Crystal, Case, Method, Remark, Hf Bader charge (ground state) [e], Bader charge of Hf with the core hole (hole charge included) [e]
"hydroxylated monoclinic HfO2(-111), with 2.3 terminal OH and 2.3 bridging OH per nm²", "surface Hf atom (bonded to 6 O, and to S of the adsorbate; 1.6 Å below the adsorbate-free surface's top heavy atom) beside reacted COS (turned into CHO2S (with OH from the slab, on Hf)), coverage 0.76 per nm²", r²SCAN on r²SCAN+rVV10 geometries, other products may be lower, 2.64, 2.75